Simulation summary

HSE06 run on CaNb2Ru3 (#123), substitutional Mn impurity at the Ru site (14-fold site), 1 out of 12 finished: electronic density of states near the Fermi level (within about 0.4 eV) = 0.228 states/eV per atom
LDA run on NbW4CrN6 (P-6m2) (remark: not the ground state) finished: electronic density of states near the Fermi level (within about 0.4 eV) = 0.562 states/eV per atom, spin polarization near E_F = 17.91 %, highest spin magnetic moment among all atomic sites = 1.517 Bohr magnetons
HSE06 run on WMoSi4C6 (#156) finished: electronic density of states near the Fermi level (within about 0.4 eV) = 0.213 states/eV per atom
r²SCAN+SOC run on Sr2Ag6In (#164) finished: electronic density of states near the Fermi level (within about 0.4 eV) = 0.397 states/eV per atom
r2SCAN run on oP10-FeB4, substitutional Cu impurity at the Fe site, 1 out of 8 finished: electronic density of states near the Fermi level (within about 0.4 eV) = 0.306 states/eV per atom
PBEsol run on Ir3Fe3Ni (#63) (remark: not the ground state) finished: electronic density of states near the Fermi level (within about 0.4 eV) = 1.237 states/eV per atom, spin polarization near E_F = 3.11 %, Hill-averaged shear modulus G_H = 139.8 GPa, Hill-averaged Young's modulus = 350.7 GPa, highest spin magnetic moment among all atomic sites = 2.164 Bohr magnetons, energy of mixing ΔE_mix (reference states: Ir3Ni4 and Ir3Fe4, both in space group I4/mmm) = -23.26 meV/atom
HSE06 run on Zr5Ge3 (#193), substitutional Ta impurity at the Zr site (15-fold site), 5% Ta doping finished: electronic density of states near the Fermi level (within about 0.4 eV) = 0.417 states/eV per atom
LDA run on Mo3VSe8 (#187) finished: electronic density of states near the Fermi level (within about 0.4 eV) = 0.199 states/eV per atom, spin polarization near E_F = -9.42 %, highest spin magnetic moment among all atomic sites = 0.964 Bohr magnetons
HSE06 run on Ti8C4NO3 (R-3m), neutral O vacancy, 32-atom cell finished: electronic density of states near the Fermi level (within about 0.4 eV) = 0.286 states/eV per atom
r2SCAN run on K2BaTa3O9 (#164), substitutional Zr impurity at the Ta site (site 2 of 2), 1 out of 6 finished: electronic density of states near the Fermi level (within about 0.4 eV) = 0.120 states/eV per atom
r2SCAN run on NbTi3O8 (#12), neutral O vacancy (site 2 of 3), periodic cell with 36 atoms (remark: doubtful: the average over energy may be far from the value at the Fermi level itself, and can even change the other way) finished: electronic density of states near the Fermi level (within about 0.4 eV) = 0.513 states/eV per atom
BLYP run on CuCo2Sn2 (#51) finished: electronic density of states near the Fermi level (within about 0.4 eV) = 0.704 states/eV per atom, spin polarization near E_F = -9.76 %, highest spin magnetic moment among all atomic sites = 0.311 Bohr magnetons
r²SCAN+rVV10 run on Sr2Pd4ZnSi3 (#115), substitutional Bi impurity at the Si site (4-fold site), 1 out of 12 finished: electronic density of states near the Fermi level (within about 0.4 eV) = 0.463 states/eV per atom
r2SCAN run on Nb3WO6 (#1), neutral H in an interstitial position, periodic cell with 30 atoms (remark: doubtful: the cells may differ in a second way, such as a distortion that only some of them made, so their differences needn't come from the stated change) finished: electronic density of states near the Fermi level (within about 0.4 eV) = 0.330 states/eV per atom
optB86b-vdW run on Co2VSiGe (Cmcm) finished: electronic density of states near the Fermi level (within about 0.4 eV) = 1.019 states/eV per atom, spin polarization near E_F = 17.91 %, highest spin magnetic moment among all atomic sites = 0.790 Bohr magnetons
PBEsol run on Nb2RhAu2 (#71) finished: electronic density of states near the Fermi level (within about 0.4 eV) = 0.706 states/eV per atom
r2SCAN run on NbMn8Ru3 (P3m1), neutral Ru vacancy (next to 12 Mn, 3 Nb and 1 Ru), 36-atom cell finished: electronic density of states near the Fermi level (within about 0.4 eV) = 1.093 states/eV per atom
r2SCAN run on Al8C3N4 (#166), substitutional Si impurity at the Al site (next to 3 C), 3.12% Si doping finished: electronic density of states near the Fermi level (within about 0.4 eV) = 0.040 states/eV per atom
r2SCAN run on CoPd6Zn (#123), neutral H in an interstitial position, periodic cell with 32 atoms finished: electronic density of states near the Fermi level (within about 0.4 eV) = 0.831 states/eV per atom, spin polarization near E_F = -22.17 %, total spin moment m_s of the cell = 12.72 Bohr magnetons, highest spin magnetic moment among all atomic sites = 2.303 Bohr magnetons
PBEsol run on Sc3Mn2IrGe3 (Amm2) finished: electronic density of states near the Fermi level (within about 0.4 eV) = 0.663 states/eV per atom, spin polarization near E_F = -33.53 %, highest spin magnetic moment among all atomic sites = 2.241 Bohr magnetons
HSE06 run on Ca3Au4Zn2In2 (#164), neutral In-on-Au antisite (3-fold site), periodic cell with 33 atoms finished: electronic density of states near the Fermi level (within about 0.4 eV) = 0.397 states/eV per atom
optPBE-vdW run on TaNbRu2 (#123) finished: electronic density of states near the Fermi level (within about 0.4 eV) = 1.100 states/eV per atom, energy of mixing ΔE_mix (reference states: TaRu and NbRu, both in space group P4/mmm) = 0.037 meV/atom
PBEsol run on Ag3CuCo2Sn2 (#166), substitutional Pt impurity at the Cu site, 1 out of 4 finished: electronic density of states near the Fermi level (within about 0.4 eV) = 0.629 states/eV per atom, spin polarization near E_F = -29.81 %, highest spin magnetic moment among all atomic sites = 0.825 Bohr magnetons
PBEsol run on TiV2Si6 (#21), substitutional Fe impurity at the vanadium site, 1 out of 8 finished: electronic density of states near the Fermi level (within about 0.4 eV) = 0.411 states/eV per atom